Q: What does r2SCAN give for K4Li3Be3(BF4)F12 (P-43n)?
A: The clamped-ion dielectric permittivity ε(∞) is 1.73.